{"formula": "monoclinic hafnium oxide", "sg": "#14", "case": "Ru_Hf defect, charge 0, spin 1, about C1 symmetry, nucleus: Hf with 7 O at 2.04 to 2.22 Å, 3.16 Å from the atom with the most spin", "xc": "HSE", "remark": "hardly checked against measurements for such a metal; the isotropic part lacks core polarization", "¹⁷⁷Hf principal hyperfine coupling constant (smallest in magnitude) [MHz]": 8.53, "¹⁷⁷Hf principal hyperfine coupling constant (middle by magnitude) [MHz]": 9.04, "principal component of A(¹⁷⁷Hf) with the largest absolute value [MHz]": 10.4}